Calculated properties

Formula & Space group & Theory & Result \\
\hline
Mg6S5Se & #12 & HSE06 hybrid DFT & theoretical energy gap 3.5 eV \\
C10H8As3O6V & #5 & r2SCAN+D3(BJ) & lattice constant a 10.07 angstrom; lattice parameter b 14.24 angstrom; unit cell dimension c 6.525 angstrom; density 2.299 g/cm³; avg. NN distance r_NN 1.282 angstrom; conventional-cell β 129.5 degrees \\